PBE gives Pt₂Na in Fd-3m (with the lattice vectors of CaPt₂) a DOS within ~0.2 eV of E_F of 0.439 states/eV per atom.

vdW-DF2 gives CoZrH3 in Cmcm (spins ferromagnetic) (remark: doubtful) a net spin moment of 0.19 μB per atom.